bixbyite indium sesquioxide (space group Ia-3), N_{O}-Ga_{In} complex, ground-state structure at each charge state q by DD-r2SCAN (remark: the supercell may bias an open shell's anisotropy; not checked against measurements) -> lowest (most negative or least positive) strain derivative of the formation energy among defect orientations, (001) biaxial tension, q = 0 32 meV/%, upper bound over defect orientations of the formation energy change per unit tensile biaxial strain in the (001) plane, defect charge 0 100 meV/%, lowest slope of formation energy vs. tensile strain among defect orientations, uniaxial stress along [110], charge 0 -5 meV/%, rate of change of the formation energy with uniaxial-stress tensile strain along [110], q = 0, highest value over orientations 34 meV/%
α-aluminium oxide (space group R-3c), Y_{Al}-La_{Al} complex, ground-state structure at each charge state q by HSE (remark: the supercell may bias an open shell's anisotropy; not checked against measurements) -> biaxial strain coefficient of the formation energy ((001) plane, tensile strain positive) in charge state +2, Fermi energy at the valence-band maximum -819 meV/%, strain derivative of the defect formation energy for uniaxial stress along [100] (tensile strain positive), charge state +2, EF at the VBM, minimum over defect orientations -319 meV/%, upper limit over orientations of the formation energy vs. tensile strain slope, uniaxial stress along [100], charge +2, Fermi energy at the valence band edge -239 meV/%
monoclinic zirconium oxide, N_{O}-Al_{Zr} complex, ground-state structure at each charge state q by DD-r2SCAN (remark: the supercell may bias an open shell's anisotropy; not checked against measurements) -> biaxial strain coefficient of the formation energy ((001) plane, tensile strain positive) in charge state +3, Fermi energy at the valence-band maximum -38 meV/%, dE^f/dε under [100] uniaxial tension, charge state +3, EF = EV 38 meV/%
zincblende cadmium(II) telluride (space group F-43m), Cl_{Te}, ground-state structure at each charge state q by HSE (remark: not checked against measurements) -> biaxial strain coefficient of the formation energy ((001) plane, tensile strain positive) in charge state +1, Fermi energy at the valence-band maximum -1 meV/%, dE^f/dε under [110] uniaxial tension, charge state +1, EF = EV 0 meV/%
beta-gallia (space group C2/m), Zn_{Ga}-Sn_{Ga} complex, ground-state structure at each charge state q by DD-r2SCAN (remark: the supercell may bias an open shell's anisotropy; not checked against measurements) -> biaxial strain coefficient of the formation energy ((001) plane, tensile strain positive) in charge state +1, Fermi energy at the valence-band maximum -151 meV/%, dE^f/dε under [100] uniaxial tension, charge state +1, EF = EV -22 meV/%
hafnium(IV) silicate (space group I41/amd), N_{O}-F_{O} complex, ground-state structure at each charge state q by DD-r2SCAN (remark: the supercell may bias an open shell's anisotropy; not checked against measurements) -> biaxial strain coefficient of the formation energy ((001) plane, tensile strain positive) in charge state +1, Fermi energy at the valence-band maximum -75 meV/%, strain derivative of the defect formation energy for uniaxial stress along [100] (tensile strain positive), charge state +1, EF at the VBM, minimum over defect orientations -99 meV/%, upper limit over orientations of the formation energy vs. tensile strain slope, uniaxial stress along [100], charge +1, Fermi energy at the valence band edge 28 meV/%
cassiterite (tin(IV) oxide), Zn_{Sn}-Nb_{Sn} complex, ground-state structure at each charge state q by HSEsol (remark: the supercell may bias an open shell's anisotropy; not checked against measurements) -> biaxial strain coefficient of the formation energy ((001) plane, tensile strain positive) in charge state +1, Fermi energy at the valence-band maximum -24 meV/%, strain derivative of the defect formation energy for uniaxial stress along [100] (tensile strain positive), charge state +1, EF at the VBM, minimum over defect orientations -11 meV/%, upper limit over orientations of the formation energy vs. tensile strain slope, uniaxial stress along [100], charge +1, Fermi energy at the valence band edge 1 meV/%
quartz (silicon(IV) oxide) (space group P3221), O_{i}-Sn_{Si} complex, ground-state structure at each charge state q by r²SCAN (remark: the supercell may bias an open shell's anisotropy; not checked against measurements) -> biaxial strain coefficient of the formation energy ((001) plane, tensile strain positive) in charge state +2, Fermi energy at the valence-band maximum -54 meV/%, strain derivative of the defect formation energy for uniaxial stress along [100] (tensile strain positive), charge state +2, EF at the VBM, minimum over defect orientations -60 meV/%, upper limit over orientations of the formation energy vs. tensile strain slope, uniaxial stress along [100], charge +2, Fermi energy at the valence band edge 29 meV/%